Computed values

A (010)-oriented surface of NaHF$_{2}$ (Pnnm) (terminated by F over NaH, from the bulk band edges) was studied in DFT-HSE06, where its ionization potential equals 10.3 eV. Within DFT-r2SCAN, the (010) surface of CuGaO2 (Pna21) (ending in O over CuGa, from the bulk band edges) is found to have an ionization potential of 5.7 eV. Within DFT-r2SCAN, a (011)-oriented surface of GaAl$_{3}$N$_{4}$ (Pm) (terminated by Al$_{2}$N$_{2}$ over GaAlN$_{2}$, from the bulk band edges) is found to have an ionization potential of 6.2 eV. The (11-20) surface of CsIO3 (R3m) (ending in O over CsIO, from the bulk band edges) was studied in DFT-r2SCAN, where its ionization potential equals 6.4 eV. A (101)-oriented surface of Zn$_{2}$SnSiAs$_{4}$ (I$\bar{4}$2m) (terminated by Sn over As, from the bulk band edges) was studied in DFT-r2SCAN, where its ionization potential equals 4.5 eV. A (101)-oriented surface of AgCu$_{2}$TaSe$_{4}$ (P$\bar{4}$2m) (terminated by a half layer of AgCuSe$_{2}$ over Se, from the bulk band edges) was studied in r2SCAN+rVV10, where its ionization potential equals 5.3 eV. A (100)-oriented surface of BaTe$_{3}$ (P$\bar{4}$2$_{1}$m) (terminated by Te over BaTe, from the bulk band edges) was studied in DFT-HSE06, where its ionization potential equals 5.7 eV. A (01$\bar{1}$)-oriented surface of CuPtF$_{6}$ (P$\bar{1}$) (terminated by a half layer of F over a half layer of F and 2 F, from the bulk band edges) was studied in DFT-r2SCAN, where its ionization potential equals 8.2 eV. Within DFT-HSE06, a (100)-oriented surface of MgZn$_{3}$S$_{4}$ (P$\bar{4}$3m) (terminated by a half layer of Zn over 2 S, from the bulk band edges) is found to have an ionization potential of 6.5 eV. A (100)-oriented surface of Cu$_{6}$TaNbS$_{8}$ (P$\bar{4}$m2) (terminated by a half layer of Cu$_{2}$S$_{2}$ over CuTaS$_{2}$, Cu$_{2}$S$_{2}$ and CuNbS$_{2}$, from the bulk band edges) was studied in DFT-HSE06, where its ionization potential equals 5.5 eV. A (001)-oriented surface of monoclinic SrBiO$_{3}$ (terminated by O over 2 Sr, from the bulk band edges) was studied in DFT-HSE06, where its ionization potential equals 3.6 eV. The (100) surface of HfTiO4 (Cmmm) (ending in O over HfTiO2, from the bulk band edges) was studied in DFT-r2SCAN, where its ionization potential equals 7.9 eV. A (10$\bar{2}$)-oriented surface of K$_{2}$Na$_{2}$IrO$_{4}$ (P2$_{1}$/c) (terminated by K over Na, from the bulk band edges) was studied in DFT-HSE06, where its ionization potential equals 3.5 eV. Within DFT-HSE06, a (100)-oriented surface of Tl$_{4}$SrMn$_{3}$F$_{12}$ (Im$\bar{3}$m) (terminated by F over Tl$_{4}$F$_{2}$, from the bulk band edges) is found to have an ionization potential of 5.5 eV. Within r2SCAN+U, the (110) surface of PdCrSbO6 (P42nm) (ending in 3 O over Pd2Cr2Sb2O6, from the bulk band edges) is found to have an ionization potential of 6.9 eV. A (100)-oriented surface of monoclinic MnSb$_{2}$S$_{4}$ (C2/m) (terminated by Sb over 2 S, from the bulk band edges) was studied in r2SCAN+rVV10, where its ionization potential equals 4.3 eV. A (10$\bar{1}$1)-oriented surface of Na$_{3}$InCl$_{6}$ (P$\bar{3}$1c) (terminated by Cl over Na, from the bulk band edges) was studied in r2SCAN+rVV10, where its ionization potential equals 7.6 eV. Within DFT-r2SCAN, Ba2LaRuO6(1 1 -1) (C2/m, No. 12) (O termination above LaRuO2, from the bulk band edges) is found to have an ionization potential of 4.3 eV. Within DFT-HSE06, a (010)-oriented surface of GeF$_{2}$ (P2$_{1}$2$_{1}$2$_{1}$) (terminated by a half layer of Ge over F, F, F, F, 2 Ge and F, from the bulk band edges) is found to have an ionization potential of 7.0 eV. Within DFT-HSE06, a (110)-oriented surface of ZnGa$_{2}$VO$_{6}$ (C2/c) (terminated by O over O and V, from the bulk band edges) is found to have an ionization potential of 7.4 eV. Within DFT-HSE06, a (101)-oriented surface of BaSrSn (Pnma) (terminated by BaSn over Ba, from the bulk band edges) is found to have an ionization potential of 2.7 eV. The (010) surface of Cs2ZnBr4 (Pnma) (ending in Br over Cs2ZnBr2, from the bulk band edges) was studied in DFT-HSE06, where its ionization potential equals 7.3 eV. Within DFT-HSE06, a (11$\bar{2}$3)-oriented surface of huntite-type YSc$_{3}$(BO$_{3}$)$_{4}$ (terminated by O over 3 O, from the bulk band edges) is found to have an ionization potential of 8.0 eV. The (101) surface of Ag2InGaTe4 (I-4) (ending in Te over Ga, Te and In, from the bulk band edges) was studied in DFT-HSE06, where its ionization potential equals 5.5 eV. Within DFT-HSE06, the (001) surface of Zn2Sn2Sb3As (C2) (ending in half a plane of Sb over Zn, from the bulk band edges) is found to have an ionization potential of 4.6 eV. Within DFT-HSE06, a (10$\bar{1}$0)-oriented surface of rocksaline MgMoN$_{2}$ (terminated by Mo (out of MoN$_{2}$) over 2 N (out of MoN$_{2}$) and 2 Mg, from the bulk band edges) is found to have an ionization potential of 3.1 eV. Within r2SCAN+rVV10, a (10$\bar{1}$)-oriented surface of In$_{2}$Te$_{5}$ (C2/m) (terminated by a half layer of Te over Te and Te, from the bulk band edges) is found to have an ionization potential of 5.1 eV. The (010) surface of jeppeite (K2Ti6O13) (C2/m) (ending in K2Ti6O13 over K2Ti6O13, from the bulk band edges) was studied in DFT-r2SCAN, where its ionization potential equals 6.5 eV. Within DFT-HSE06, a (001)-oriented surface of AgIn$_{2}$AsTe$_{2}$ (I$\bar{4}$m2) (terminated by a half layer of Ag over Te, from the bulk band edges) is found to have an ionization potential of 5.1 eV. Within DFT-r2SCAN, a (10$\bar{1}$0)-oriented surface of CaRu$_{2}$O$_{6}$ (P$\bar{3}$1m) (terminated by 2 O over Ru, from the bulk band edges) is found to have an ionization potential of 6.9 eV. The (100) surface of AgSbSe2F6 (C2/c) (ending in AgF2 over F, from the bulk band edges) was studied in DFT-HSE06, where its ionization potential equals 8.5 eV. A (100)-oriented surface of PbTiO$_{3}$ (P2/c) (terminated by a half layer of Pb over O, from the bulk band edges) was studied in DFT-HSE06, where its ionization potential equals 5.5 eV. Experimentally, PbTiO3 (P4mm) has an ionisation energy of 6.9 eV (valence band maximum relative to vacuum).